Simulation summary

the reaction CH3NC(CH3)NCH2* → CH3NC(CH3)NCH* + H* on Ru(0001); harmonic transition-state theory on rev-vdW-DF2 (remark: this method missed its lab check on barriers); decadic logarithm of the forward rate coefficient in s⁻¹ at 200 °C 9.4; decadic logarithm of the forward rate coefficient in s⁻¹ at 300 °C 10.0; decadic logarithm of the forward rate coefficient in s⁻¹ at 400 °C 10.5; log10 k_b (s⁻¹ per site, unit coverages) at 300 °C 7.2; log10 of the fraction of gas-phase collisions with the surface that lead to reaction at 300 °C 0.0